DFT results

crystal	case	functional	remark	result
free pair of neutral silicon and iridium atoms	lowest electronic state found, classical scattering by the repulsive part of the potential, by centre-of-mass energy	scalar-relativistic PBE0	not checked against measurements	momentum-transfer cross section (at 100 eV) 3.86 Å²; momentum-transfer cross section (at 300 eV) 2.44 Å²; momentum-transfer cross section (at 1000 eV) 1.29 Å²; momentum-transfer cross section (at 3000 eV) 0.656 Å²
an isolated pair of neutral Ba and Os atoms	lowest electronic state found, classical scattering by the repulsive part of the potential, by centre-of-mass energy	scalar-relativistic CCSD(T)	not checked against measurements; less sure, as one determinant describes the pair poorly	momentum-transfer cross section (at 300 eV) 3.79 Å²; momentum-transfer cross section (at 1000 eV) 2.23 Å²; momentum-transfer cross section (at 3000 eV) 1.26 Å²
free pair of neutral rubidium and osmium atoms	lowest electronic state found, classical scattering by the repulsive part of the potential, by centre-of-mass energy	scalar-relativistic r²SCAN	not checked against measurements	momentum-transfer cross section (at 100 eV) 4.98 Å²; momentum-transfer cross section (at 300 eV) 3.26 Å²; momentum-transfer cross section (at 1000 eV) 1.86 Å²; momentum-transfer cross section (at 3000 eV) 1.03 Å²
free pair of neutral palladium and antimony atoms	lowest electronic state found, classical scattering by the repulsive part of the potential, by centre-of-mass energy	scalar-relativistic ωB97M-V	not checked against measurements	momentum-transfer cross section (at 100 eV) 5.34 Å²; momentum-transfer cross section (at 300 eV) 3.51 Å²; momentum-transfer cross section (at 1000 eV) 1.96 Å²; momentum-transfer cross section (at 3000 eV) 1.07 Å²